hydroxylated MgO(111), with 13.1 bridging OH per nm², after replacing 13.1 OH per nm² by F, reaction OH(surface) + HF(g) → F(surface) + H2O(g), 0.92 nm² cell; (RPA+rSE)@PBEsol//r2SCAN+rVV10 (remark: not checked against measurements); average reaction energy from zero to this coverage -0.69 eV
W(110) + 14.2 S/nm² (adsorbed on the bare surface), reaction 1/2 S2(g) → S(surface), 0.85 nm² surface cell; r2SCAN+rVV10 (remark: this method missed its lab check; a rebuilt layer, which a real surface needn't reach); average reaction energy from zero to this coverage -2.64 eV; mean ΔE$_{rxn}$ from 10.6 nm⁻² up to this coverage -0.54 eV
initially bare monoclinic WO$_{3}$ (001) surface after exchanging 1.8 O nm⁻² for 2 Br apiece, reaction O(surface) + 2 HBr(g) → 2 Br(surface) + H2O(g), 1.08 nm² surface cell; (RPA+rSE)@PBEsol//r2SCAN+rVV10 (remark: not checked against measurements; rSE may overbind here); average reaction energy from zero to this coverage -0.97 eV
GaN(0001) with a mixed termination of 75% Ga–NH$_{2}$ and 25% Ga–NH$_{3}$, after Br replaces 8.6 × 10¹⁴ NH$_{2}$ per cm², reaction NH2(surface) + HBr(g) → Br(surface) + NH3(g), 1.05 nm² surface cell; r2SCAN+rVV10 (remark: not checked against measurements; a rebuilt layer, which a real surface needn't reach; the polar slab has an unscreened field); average reaction energy from zero to this coverage -0.63 eV
Si–Co–Si-terminated CoSi$_{2}$(111) dosed from the pristine state to 3.6 adsorbed I per nm², reaction HI(g) → I(surface) + 1/2 H2(g), 1.10 nm² surface cell; RPBE//r2SCAN+rVV10 (remark: not checked against measurements); average reaction energy from zero to this coverage -0.93 eV
initially unpassivated InP(110) with hydrogen adsorbed to an areal density of 10.9 atoms/nm², reaction H(g) → H(surface), 1.47 nm² surface cell; rev-vdW-DF2//r2SCAN+rVV10 (remark: r2SCAN+rVV10 missed its lab check on metals; a rebuilt layer, which a real surface needn't reach); average reaction energy from zero to this coverage -2.48 eV
Ir(100) + 0.9 Cl/nm² (adsorbed on the bare surface), reaction HCl(g) → Cl(surface) + 1/2 H2(g), 1.18 nm² surface cell; RPBE//r2SCAN+rVV10 (remark: r2SCAN+rVV10 missed its lab check); average reaction energy from zero to this coverage -0.71 eV
Au(100) + 17.8 H/nm² (adsorbed on the bare surface), reaction H(g) → H(surface), 1.34 nm² surface cell; r2SCAN+rVV10 (remark: this method missed its lab check; a rebuilt layer, which a real surface needn't reach); average reaction energy from zero to this coverage -2.16 eV
H-capped Ge(100)-(2×1) dimer surface, one H per dimer atom, after F substitution of 0.8 H per square nanometre, reaction H(surface) + HF(g) → F(surface) + H2(g), 1.28 nm² surface cell; HSE06//r2SCAN+rVV10 (remark: r2SCAN+rVV10 missed its lab check on metals); average reaction energy from zero to this coverage -0.20 eV
initially unpassivated AlN(10$\bar{1}$0) with chlorine adsorbed to an areal density of 8.6 atoms/nm², reaction Cl(g) → Cl(surface), 0.93 nm² surface cell; HSE06//r2SCAN+rVV10 (remark: not checked against measurements; a rebuilt layer, which a real surface needn't reach); average reaction energy from zero to this coverage -3.01 eV
initially unpassivated ZrN(100) with oxygen adsorbed to an areal density of 7.2 atoms/nm², reaction H2O(g) → O(surface) + H2(g), 0.84 nm² surface cell; r2SCAN+rVV10 (remark: not checked against measurements; a rebuilt layer, which a real surface needn't reach; the slab may be too thin); average reaction energy from zero to this coverage -1.88 eV
rearranged form of bare C54-TiSi2(001), after adsorbing 15.3 N per nm², reaction N(g) → N(surface), 1.57 nm² cell; r2SCAN+rVV10 (remark: not checked against measurements; a rebuilt layer, which a real surface needn't reach); average reaction energy from zero to this coverage -6.52 eV
diamond(100)-(2×1), with one H on each dimer atom, after adsorbing 1.0 O per nm², reaction H2O(g) → O(surface) + H2(g), 1.01 nm² surface cell; r2SCAN+rVV10 (remark: this method missed its lab check on metals; a rebuilt layer, which a real surface needn't reach); average reaction energy from zero to this coverage 0.73 eV
initially bare Co(0001), after adsorbing 28.5 H per nm², reaction H(g) → H(surface), 0.63 nm² cell; r2SCAN+rVV10 (remark: this method missed its lab check; a lower structure may exist); average reaction energy from zero to this coverage -2.63 eV
initially bare rutile GeO2(110), after adsorbing 5.6 HCl per nm², reaction HCl(g) → HCl(surface, split or whole), 1.07 nm² cell; RPBE//r2SCAN+rVV10 (remark: not checked against measurements; sensitive to the slab's thickness); average reaction energy from zero to this coverage -0.38 eV; mean ΔE$_{rxn}$ from 3.7 nm⁻² up to this coverage 0.23 eV
initially bare α-MoO3(010), after replacing 5.4 O per nm² by S, reaction O(surface) + H2S(g) → S(surface) + H2O(g), 1.29 nm² surface cell; (RPA+rSE)@PBEsol//r2SCAN+rVV10 (remark: not checked against measurements; rSE may overbind here; the slab may be too thin); average reaction energy from zero to this coverage 0.00 eV
I-adsorbed Si(100) (θ = 8.5 I/nm², clean starting surface: p(2×2), buckled dimers), reaction I(g) → I(surface), 1.18 nm² surface cell; HSE06//r2SCAN+rVV10 (remark: r2SCAN+rVV10 missed its lab check on metals; a rebuilt layer, which a real surface needn't reach); average reaction energy from zero to this coverage -2.22 eV
rearranged clean β-Si$_{3}$N$_{4}$(0001) following N → 3 Br substitution at 1.3 sites/nm², reaction N(surface) + 3 HBr(g) → 3 Br(surface) + NH3(g), 1.50 nm² surface cell; r2SCAN+rVV10 (remark: not checked against measurements; a rebuilt layer, which a real surface needn't reach; its edge-sharing tetrahedra may be unusually reactive); average reaction energy from zero to this coverage -7.18 eV; mean ΔE$_{rxn}$ from 0.7 nm⁻² up to this coverage -7.90 eV
initially bare cubic TaN(100), after adsorbing 15.6 O per nm², reaction O(g) → O(surface), 0.77 nm² cell; RPBE//r2SCAN+rVV10 (remark: not checked against measurements; a rebuilt layer, which a real surface needn't reach; r2SCAN+rVV10's magnetism here may be an artefact; the slab may be too thin; the starting surface has a lower form); average reaction energy from zero to this coverage -6.55 eV
Ta(110) + 6.5 Cl/nm² (adsorbed on the bare surface), reaction HCl(g) → Cl(surface) + 1/2 H2(g), 0.92 nm² surface cell; RPBE//r2SCAN+rVV10 (remark: r2SCAN+rVV10 missed its lab check); average reaction energy from zero to this coverage -1.89 eV
H-terminated Si$_{0.5}$Ge$_{0.5}$(100)-(2×1) (one H per dimer atom) after adsorption of 19.6 O atoms/nm², reaction H2O(g) → O(surface) + H2(g), 1.23 nm² surface cell; HSE06//r2SCAN+rVV10 (remark: r2SCAN+rVV10 missed its lab check on metals; a rebuilt layer, which a real surface needn't reach; one random arrangement of the alloy); average reaction energy from zero to this coverage -1.07 eV
Pd(111) + 11.4 Br/nm² (adsorbed on the bare surface), reaction 1/2 Br2(g) → Br(surface), 0.79 nm² surface cell; rev-vdW-DF2//r2SCAN+rVV10 (remark: r2SCAN+rVV10 missed its lab check; a rebuilt layer, which a real surface needn't reach; its electronic state is in doubt; r2SCAN+rVV10's magnetism here may be an artefact); average reaction energy from zero to this coverage -1.14 eV; mean ΔE$_{rxn}$ from 7.6 nm⁻² up to this coverage -0.72 eV
Nb(110) + 6.5 S/nm² (adsorbed on the bare surface), reaction H2S(g) → S(surface) + H2(g), 0.92 nm² surface cell; r2SCAN+rVV10 (remark: this method missed its lab check); average reaction energy from zero to this coverage -3.30 eV
Rh(111) + 8.0 I/nm² (adsorbed on the bare surface), reaction I(g) → I(surface), 0.75 nm² surface cell; r2SCAN+rVV10 (remark: this method missed its lab check; r2SCAN+rVV10's magnetism here may be an artefact); average reaction energy from zero to this coverage -2.68 eV
initially bare Ag(100), after adsorbing 18.1 O per nm², reaction O(g) → O(surface), 1.33 nm² cell; RPBE//r2SCAN+rVV10 (remark: r2SCAN+rVV10 missed its lab check; a rebuilt layer, which a real surface needn't reach; the slab may be too thin); average reaction energy from zero to this coverage -2.92 eV
a-Si$_{2}$N$_{2}$O with NH$_{2}$, OH and NH at 1.7, 3.4 and 3.4 per nm² respectively, after adsorption of 6.8 HF per nm², reaction HF(g) → HF(surface, split or whole), 1.18 nm² surface cell; HSE06//r2SCAN+rVV10 (remark: not checked against measurements; a rebuilt layer, which a real surface needn't reach; its edge-sharing tetrahedra may be unusually reactive; one patch of a glass that a learned potential made; the starting surface has a lower form); average reaction energy from zero to this coverage -1.55 eV; mean ΔE$_{rxn}$ from 5.1 nm⁻² up to this coverage -1.29 eV